Simulation summary

With r2SCAN meta-GGA, we obtain for KLaO2 [R-3m] (partner: Al(001)) a work of adhesion Wad on Al(001) (r2SCAN) of 0.98 J/m². With r2SCAN meta-GGA, we obtain for Nb2PS [Imm2] (partner: Al(001)) a work of adhesion Wad on Al(001) (r2SCAN) of 3.09 J/m². With r2SCAN meta-GGA, we obtain for BrLa2N [R-3m] (partner: Al(001)) a work of adhesion Wad on Al(001) (r2SCAN) of 1.91 J/m². Calculations on HfSi (hafnium monosilicide) [Cmcm] (partner: Al(001)) with r2SCAN meta-GGA yield a work of adhesion Wad on Al(001) (r2SCAN) of 2.00 J/m², a r2SCAN wetting ratio with Al(001) of 0.93 and a r²SCAN-calculated excess energy per unit area of the interface with Al(001) of 0.89 J/m².